DFT results

Ba$_{2}$LaCo$_{2}$TaO$_{8}$ [P4/mmm, #123]
functional: PBEsol+DMFT
largest paramagnetic-state d-shell local moment at long times: 2.849 μ_B
maximum short-time (τ = 0) d-shell moment: 2.885 μ_B

CaCu$_{6}$Sb$_{4}$ [P3, #143], neutral $\mathrm{Ca_{Sb}}$ defect (9-fold site), simulation box of 33 atoms
functional: r2SCAN meta-GGA
DOS within ~0.4 eV of E$_{F}$: 0.344 states/eV per atom